When Ta2NbCN2 [Pm] is calculated with LDA (remark: doubtful: it includes the strain energy of another functional's geometry), the formation energy from the elements is -1.08 eV/atom.
We ran LDA on TiRh [P4/nmm] and found that its D(E) averaged from about 0.2 eV below to about 0.2 eV above E$_F$ is 0.999 states/eV per atom and its mean Fermi speed is 2.617 10⁵ m/s.
We ran PBE+U on CrO$_4$Re [C2/m] and found that its net magnetic moment μ is 0.47 μB per atom.
We ran PET-OMAD-S (machine-learned potential) on zinc-blende GaSb [F-43m] (+3% uniaxial strain along [111], other dimensions held) and found that its lowest optical-branch frequency at the BZ center (negative for an imaginary mode) is 201.8 cm⁻¹.